DFT results

Formula; Space group; Case; Functional; Remark; Result
Mo (molybdenum); Im-3m, #229; Ti_Mo-O_i pair, supercell of 108 sites, pair distance 1.94 Å, 2 shared host neighbours, O with 3 neighbouring Mo; RPBE on rescaled r2SCAN geometries; not checked against measurements; binding energy of the complex (positive if association is favoured) 0.611 eV
Zn at the coherent twin boundary of a Σ3 (111)[1-10] symmetric tilt bicrystal of fcc Cu; -; Cu-site substitution, solute areal density 6.02 nm⁻²; r²SCAN; the solute's site lies off the boundary plane; "nearest-neighbor Zn-Cu distance (shortest) 2.53 Å; Bader charge q_B of the Zn impurity 0.23 e; dilation normal to the GB plane relative to the clean GB 0.05 Å"
wurtzite GaN; P63mc; vacancy of N next to interstitial H, net spin 0 μB at charge +2 and 1 μB at charge +1; HSE06 + one-dimensional multiphonon theory; "one charge is never the lowest (negative U); one vibration describes it poorly; from an extrapolated curve; near or past the s-wave limit, so it only shows fast capture; such values missed their lab check badly, and real capture can be far faster"; "electron-capture cross section of the +2 charge state at 300 K, direct multiphonon process 3.6e-13 cm²; electron-capture cross section of the +2 charge state at 150 K, direct multiphonon process 5.4e-13 cm²; electron-capture cross section of the +2 charge state at 450 K, direct multiphonon process 2.8e-13 cm²; electron capture coefficient C_n at 300 K by direct multiphonon capture, initial charge state +2 9.5e-06 cm³/s; activation energy of the electron capture cross-section near 300 K, charge state +2 -0.01 eV"
rock-salt MgO Σ3 (55-1)/(117)[1-10] asymmetric tilt grain boundary; -; -; r²SCAN; -; radius of the largest interstitial hole, to the nearest nucleus 2.08 Å
TiSi₂ (titanium disilicide); Fddd, #70; substitutional Ni on the Ti site (NiTi); PBEsol on r2SCAN geometries; not checked against measurements; Ni impurity formation energy, referenced to bulk Ni and bulk Ti 2.08 eV
reaction Ru(PhEt)(chd)* → Ru(cyclo[CH2CHCHCHCHCH])(PhEt)* + H* on Ru(10-15); -; PhEt: ethylbenzene, chd: 1,3-cyclohexadiene; RPBE//rev-vdW-DF2; "this method puts whole depositions too far uphill; a bond is so stretched that an adsorbate may be little more than its pieces"; surface reaction energy ΔE, each adsorbate in its own cell 0.03 eV
clean Si(001) 2×1; -; "reaction Si2H6(g) → Si2H5* + H* (dissociative adsorption; Si2H5 goes to the C atom and H to the Si atom) at the two atoms of one dimer (bare Si and bare C), 2.36 nm² surface cell"; r2SCAN+rVV10; this method missed its lab check on barriers; "activation energy from the adsorbed state 0.09 eV; energy of the transition state above the separated reactants -0.37 eV; reverse activation barrier E_a(rev) 2.06 eV; energetic span of the reaction path (largest rise from any state to a later one) 0.09 eV"
gaseous formic acid (HCOOH); -; O atom (bonded to H and C), isolated molecular species; HSE06 ΔSCF on r2SCAN+rVV10 geometries; -; "O 1s ionization potential (IP, relative to vacuum, aligned to one experimental line) 540.75 eV; shift in O 1s core ionisation energy relative to oxygen attached to 2 H in H₂O gas 0.85 eV"
silicon (100) surface (2×1) whose dimers each carry one hydrogen atom and one OH group, with all the groups on the same side of the row; -; "C atom (bonded to 3 H and Al; one of 2 alike) of intact adsorbed AlHMe2, 0.85 nm⁻² coverage"; HSE06 ΔSCF on r2SCAN+rVV10 geometries; not checked against measurements; core-level C 1s binding-energy shift (relative to C bonded to 3 H and Al in gaseous AlHMe2) -2.33 eV
In on Sn's site in free-standing monolayer SnO; -; -; HSE; not checked against measurements; neutral formation energy referenced to solid In and α-Sn 0.74 eV
Pca2_1 ZrO₂ (011) slab in vacuum (5 cation layers); -; polar along c, both faces bare; r2SCAN+rVV10; "not checked against measurements; includes the effect of the field from its faces' net charge; it may have no barrier to the lower form; only metastable"; "surface excess stress per side of the slab, parallel to the 5.27 Å cell axis (negative if compressive) -0.39 N/m; excess stress per surface transverse to the 5.27 Å cell edge (positive values tensile) 3.35 N/m; magnitude of the excess stress σ_xy per face (x along the 5.27 Å cell edge) 1.41 N/m"
tetragonal (P4mm) PbZr₀.₅Ti₀.₅O₃(001) sandwiched between NiO₂-terminated LaNiO₃(001) electrodes under short-circuit conditions; -; 17 cation planes thick, ending in PbO, ordered alloy, cubic perovskite LaNiO3 strained to fit the film, abrupt single-domain model; PBEsol on r2SCAN+rVV10 geometries; "the same calculation in HSE06 missed its lab check; the electrode is strained by up to 5.1%; sensitive to spin; carriers spilled into the film in r2SCAN+rVV10, so barriers and fields reflect a pinned band edge, not the interface"; "Φ_n (P pointing away from the interface) 2.61 eV; E_C − E_F at the interface that the polarisation points towards 1.52 eV; hole SBH at the interface on the tail side of the polarization vector -0.19 eV; p-type SBH (polarization into the interface) 0.89 eV"
aqueous cleavage of the Ge-S bond of Ge(OH)3-SGeH3 (a cluster model of sulfur-passivated germanium) by H3PO4; -; with 3 extra explicit water molecules and 1 M etchant, via an associative route; r2SCAN-D4/SMD//B3LYP-D4; this method missed its lab check; "Gibbs free energy of association of the separated reactants into the reactant complex at 25 °C 15.5 kJ/mol; activation free energy ΔG‡ from the isolated reactants to TS1 at 25 °C (H transfer with formation of the Ge-O bond) 54.4 kJ/mol; Gibbs free energy change for forming the intermediate adduct from the separated reactants at 25 °C 21.1 kJ/mol; free energy of the second transition state (Ge–S bond breaking and hydrogen transfer) with respect to the isolated reactants at 25 °C 70.0 kJ/mol; relative free energy of the product complex (PC) at 25 °C, with the sum of the isolated reactants set to zero 30.5 kJ/mol"
single gas-phase pair of neutral Se and Sn atoms; -; unrestricted formalism, lowest electronic state obtained; scalar-relativistic Hartree-Fock; unlike r2SCAN's; "2M_S at R = 0.5 Å 2; 2M_S at R = 0.6 Å 4"
hexagonal cadmium(II) sulfide; -; substitutional B on the S site (BS), growth conditions chosen to minimise the dopant's formation energy, chemical potentials of -0.11 eV (B) and -1.57 eV (S) referenced to the elements; r2SCAN+rVV10 with HSE06 band edges; not checked against measurements; "energy of formation for net charge +3 with the electron chemical potential at the VBM 0.96 eV; energy of formation for net charge +2 with the electron chemical potential at the VBM 1.83 eV; energy of formation for net charge +1 with the electron chemical potential at the VBM 2.53 eV; energy of formation for net charge 0 with the electron chemical potential at the VBM 4.56 eV; energy of formation for net charge -1 with the electron chemical potential at the VBM 6.09 eV; energy of formation for net charge -2 with the electron chemical potential at the VBM 8.43 eV"
Si₃N₄ on polar GaN surfaces; -; "N atom (bonded to 2 Si at 1.64 to 1.66 Å with an angle of 117°; 2.7 Å from the defect's centre; 3.5 Å into the amorphous Si3N4 from the interface at the Ga face (0001) of GaN) at an N vacancy (charge +1; 5.1 Å into the amorphous Si3N4 from the interface at the Ga face (0001) of GaN) in a stack"; PBEsol ΔSCF on HSE06 geometries; "atoms' shifts narrowly missed their lab check; one small model of the interface; includes a wider rearrangement of the stack; atoms move off their sites; includes this model's interface dipole"; "N 1s core-level shift relative to the mean binding energy inside defect-free GaN -1.40 eV; N 1s core-level shift in the initial-state approximation, relative to the average for atoms inside the GaN in the absence of the defect -1.96 eV; N 1s core-level shift due to final-state screening, measured from the interior average of the GaN with the defect absent 0.56 eV"
gas-phase reaction Si(NMe2)3(OCH2CF3) → Si(NMe2)3 + OCH2CF3; -; -; ωB97M-V//PBE0-D3(BJ); not checked against measurements; "bond-breaking enthalpy at 298 K 525.5 kJ/mol; Gibbs free energy of reaction at 298 K and 1 bar 460 kJ/mol; Gibbs free energy of reaction at 500 K and 1 bar 414 kJ/mol; Gibbs free energy of reaction at 700 K and 1 bar 368 kJ/mol"
rutile germanium oxide; -; substitutional Sb on the Ge site (SbGe), charge state +1; r²SCAN; such values missed their lab check; "ΔE_B(O 1s) relative to the perfect crystal (initial state, mean of 6 atoms 2.0 Å from the defect centre) 0.74 eV; ΔE_B(Ge 2p) relative to the perfect crystal (initial state, mean of 2 atoms 2.9 Å from the defect centre) 0.41 eV; ΔE_B(O 1s) relative to the perfect crystal (initial state, mean of 4 atoms 3.3 Å from the defect centre) 0.35 eV; ΔE_B(O 1s) relative to the perfect crystal (initial state, mean of 3 atoms 3.5 Å from the defect centre) 0.27 eV"
gas-phase reaction Mn2(CO)10 → 2 Mn(CO)5; -; -; CCSD(T)//PBE0-D3(BJ); "not checked against measurements; a large T1 diagnostic; the dimer is a loose pair"; dissociation enthalpy ΔH at 298 K 201.2 kJ/mol
gas-phase dissociation (CH2SiCl2)2⁻ → C2H3Cl4Si2⁻ (SMILES Cl[Si]1(Cl)[CH][Si](Cl)(Cl)C1) + H; -; parent molecule: 1,1,3,3-tetrachloro-1,3-disilacyclobutane; ωB97M-V//ωB97X-D3(BJ); not checked against measurements; E_diss at 0 K 1.53 eV
LaGaBi₂; P6/mmm, #191; DFT-r2SCAN optimised crystal structure; r2SCAN + Boltzmann transport with a constant relaxation time; "this method missed its lab check on Hall coefficients for a constant mean free path; without dispersion, so weakly bound layers or chains may lie too far apart; a component's sign depends on the scattering that is assumed; so anisotropic that a polycrystal's value can lie far from the mean"; "low-field Hall coefficient R_0 for H ∥ a at T = 295 K -6.05 ×10⁻¹⁰ m³/C; low-field ordinary Hall coeff. (295 K, B ∥ c, n-type negative) 21.6 ×10⁻¹⁰ m³/C; ordinary Hall coefficient R_0 in the weak-field limit at 295 K, averaged over directions (negative for electron-like carriers) 3.17 ×10⁻¹⁰ m³/C"
non-crystalline In–Ga–Zn oxide with [In]:[Ga]:[Zn] = 2:1:1; -; O atom (bonded to 2 In and 1 Ga at 1.84 to 2.16 Å), pristine structure from quench run 2; r2SCAN with semicore states; "such values missed their lab check; a learned potential made the glass"; NQCC C_Q for ¹⁷O 5.13 MHz
appearance of Cl⁺ from gaseous IrCl(CO) under electron impact (co-products: Ir(CO) + 2 e⁻); -; -; B2GP-PLYP-D3(BJ)//ωB97X-D3(BJ); not checked against measurements; thermochemical threshold at 0 K 16.15 eV
splitting of surface-bound Sc(CH₃CH(CH₂)CH₃)Br₂ into ScBr₂ and CH₃CH(CH₂)CH₃ adsorbates on the aluminum/scandium-terminated (111) face of Al₃Sc; -; -; harmonic transition-state theory on RPBE//rev-vdW-DF2; -; "log10 of the forward rate constant in s⁻¹ at 200 °C 6.7; log10 of the forward rate constant in s⁻¹ at 300 °C 7.6; log10 of the forward rate constant in s⁻¹ at 400 °C 8.3; log10 of the site-normalized backward rate constant in s⁻¹ at unit coverages, 300 °C 9.6"